rhombohedral HgZn$_4$SSe$_4$ (R3m, rhombohedral), ε$_{biax}$ = -0.5% in the (10$\bar{1}$0) plane / DFT-HSE06 / lowest Γ-point phonon frequency excluding acoustic modes (imaginary reported as negative): 25.32 cm⁻¹
HfO2 (P42/nmc) / DFT-r2SCAN / lowest Γ-point phonon frequency excluding acoustic modes (imaginary reported as negative): 68.98 cm⁻¹ / lattice thermal conductivity at room temperature, averaged over x, y and z: 4.295 W m-1 K-1 / lattice thermal conductivity perpendicular to the c axis at room temperature: 4.587 W m-1 K-1 / c-axis lattice thermal conductivity at room temperature: 3.711 W m-1 K-1 / average lattice thermal conductivity of the isotopically pure crystal at room temperature: 4.298 W m-1 K-1 [lab value: HfO2 (monoclinic, P21/c): thermal conductivity 1.14 W/(m K); HfO2 (phase not stated): thermal conductivity 1.7 W/(m K) (298 K, typical insulator ceramic, specific gravity 9.0)]
rhombohedral InGa$_5$BAs$_7$ (R3m, rhombohedral) / DFT-r2SCAN / lowest Γ-point phonon frequency excluding acoustic modes (imaginary reported as negative): 34.57 cm⁻¹
tetragonal Ag$_5$Sn$_2$ (P4/mmm, tetragonal) / MACE-MPA-0 (machine-learned potential) / lowest Γ-point phonon frequency excluding acoustic modes (imaginary reported as negative): 49.89 cm⁻¹